Computed values

wurtzite GaN in P6₃mc, No. 186, Co on the Ga site, charge 0, spin 2, about Cs symmetry by r2SCAN on HSE06 geometries → integrated spin density summed over all Co sites 2.89 electrons, integrated spin density summed over all Ga sites 0.10 electrons, integrated spin density summed over all N sites 1.01 electrons